Simulation summary

## Ag2Cu3In (010) surface (Cm), 4.6 Å thick layer
DFT (PBEsol) results
E_surf: 1.25 J/m^2

## geikielite (magnesium metatitanate), substitutional iron on the magnesium site (FeMg), site fraction 1/8
rMS-RPBEl results
remark: doubtful: the run may have ended in a false, metastable or unconverged electronic or spin state
calculated max. energy gap near EF: 1.600 eV
calculated E_LUMO − E_HOMO: 0.000 eV
expt.: undoped MgTiO3 (geikielite, R-3): band gap 3.7 eV

## LiNi2IO6 (R3), neutral missing iodine atom (VI), simulation box of 40 atoms
DFT (PBEsol) results
calculated E_LUMO − E_HOMO: 0.000 eV

## FeRh2Ge (100) surface (I4/mmm), 7.9 Å thick layer
DFT (r2SCAN) results
work function Φ: 4.56 eV

## Ti6PdSb (Pm-3)
hybrid DFT (HSE06) results
heat of formation: -0.40 eV atom⁻¹

## Mg2CuAs2O8 (P-1)
r2SCAN+rVV10 results
calculated max. energy gap near EF: 1.782 eV
calculated E_LUMO − E_HOMO: 1.782 eV

## La2PtSe (10-10) surface (R-3m), 12.0 Å thick layer
hybrid DFT (HSE06) results
work function Φ: 3.19 eV

## Zr2PdNiGe4 (Pm), Si substituting for Ge (next to 3 Ge, 2 Ni, 2 Pd and 2 Zr), 1 in 16
DFT (LDA) results
electronic density of states near the Fermi level (within about 0.4 eV): 0.391 states/eV per atom

## Ta4RhGa (I422)
r2SCAN+rVV10 results
electronic density of states near the Fermi level (within about 0.4 eV): 0.832 states/eV per atom

## Zr3WN6 (Cmc21), substitutional molybdenum on the tungsten site (MoW), site fraction 1/4
DFT (PBEsol) results
substitutional energy: 0.36 eV

## GeBi4Te7 (P-3m1), S substituting for Te (site 2 of 4), 1 in 21
hybrid DFT (HSE06) results
remark: doubtful: it includes the strain energy of another functional's geometry
substitutional energy: 0.06 eV

## IrNi (R-3m), (10-10) surface, 5.3 Å film
PBEsol+SOC results
electronic density of states near the Fermi level (within about 0.2 eV): 1.755 states/eV per atom
maximum local spin moment: 0.471 μB
magnitude of the largest atomic orbital magnetic moment: 0.040 μB

## rhombohedral arsenic(III) telluride, substitutional niobium on the tellurium site (NbTe) (6-fold site), site fraction 1/21
r2SCAN+D3(BJ) results
⟨d⟩ from the doped site to its 6 NNs: 2.747 Å

## Sr2AlGeP (010) surface (P21/m), 12.7 Å thick layer
PET-OMAD-S (machine-learned potential) results
E_surf: 0.83 J/m^2

## FeSbTe (Pnma)
hybrid DFT (HSE06) results
remark: not the ground state; doubtful: it relaxed to a cell whose proportions differ from the given one's by over 8%
magnetic moment per atom: 1.00 μ_B/atom

## La2Cu4As2P (C2221)
DFT (PBEsol) results
electronic density of states near the Fermi level (within about 0.4 eV): 0.476 states/eV per atom
energy of mixing ΔE_mix (reference states: La2Cu4P3 and La2Cu4As3, both in space group I-4m2): 15.77 meV atom⁻¹

## RbSbTe2 (R-3m), neutral F interstitial, 28-atom cell, from the pure elements
optB88-vdW results
remark: doubtful: it includes the strain energy of another functional's geometry
E_f: -2.78 eV

## FeCo6NiPd (Cm)
MACE-MPA-0 (machine-learned potential) results
heat of formation: 0.04 eV atom⁻¹

## Ca6Sb5P (P31m)
DFT (r2SCAN) results
electronic density of states near the Fermi level (within about 0.4 eV): 0.124 states/eV per atom
energy of mixing ΔE_mix (reference states: CaP and CaSb, both in space group P-62m): 30.11 meV atom⁻¹

## Sc2RuAgC (P4/mmm), Si substituting for C, 1 in 6
PET-MAD-S 1.6 (machine-learned potential) results
substitutional energy: 3.22 eV

## Ca3ZnIn4N4 (I4mm)
GAM results
atomic volume: 18.7 Å³/atom

## Ti4InSiC2 (P-6m2), substitutional germanium on the carbon site (GeC), site fraction 1/8
DFT (r2SCAN) results
lattice constant a: 3.147 Å
unit-cell edge length c: 13.51 Å
⟨d⟩ from the doped site to its 6 NNs: 2.351 Å
lattice volume change on a per-atom basis: 3.907 %

## GeBi2Te4 (R-3m), Ta substituting for Ge, 1 in 4
PET-OMat-S (machine-learned potential) results
remark: doubtful: it includes the strain energy of another functional's geometry
substitutional energy: 1.09 eV

## IrZn2Ge (0001) surface (P63/mmc), 16.4 Å thick layer
WC results
remark: doubtful: it includes the strain energy of another functional's geometry
E_surf: 1.20 J/m^2